DFT results

Within r2SCAN, tetragonal Y₃RuPd₂ [P4/mmm] is found to have a worst-axis ρ_0λ of 18.1 ×10⁻¹⁶ Ω m².

hexagonal LaPd₂Ag₃ [P6/mmm] was studied in r2SCAN, where its worst-axis ρ_0λ equals 29.8 ×10⁻¹⁶ Ω m².

Within r2SCAN, monoclinic Sr₂Ag₃Sn₂ [C2/m] is found to have a worst-axis ρ_0λ of 61.5 ×10⁻¹⁶ Ω m².

Ni2HfGe [P63/mmc] was studied in r2SCAN, where its worst-axis ρ_0λ equals 19.9 ×10⁻¹⁶ Ω m².